Task: estimate the r2SCAN+rVV10 result for the band of the O-H stretch of hydrogen-bonded OH bonded to Ga and In (one mode per cell) at the reacting site before the step O-H* + HfCl4 → O-HfCl3* + HCl on amorphous InGaZnO₄ slab bearing 6.9 OH per square nanometer of surface (cell covering 1.2 square nanometres) (remark: such values missed their lab check in r2SCAN+rVV10; one small patch, and a learned potential made the glass; rough for a hydrogen-bonded group).
Answer: fundamental frequency in the Morse oscillator model 3111 cm⁻¹

Task: estimate the DD-PBE0 on r2SCAN geometries result for interstitial W in amorphous LaAlO₃ (averaged over the lowest-energy site in each cell) (remark: not checked against measurements; a learned potential made the glass).
Answer: (6+/5+) thermodynamic transition level above the valence band edge 2.91 eV, (5+/4+) thermodynamic transition level above the valence band edge 3.19 eV, (4+/3+) thermodynamic transition level above the valence band edge 3.82 eV, (3+/2+) thermodynamic transition level above the valence band edge 4.11 eV, (2+/+) thermodynamic transition level above the valence band edge 4.55 eV and (+/0) thermodynamic transition level above the valence band edge 4.58 eV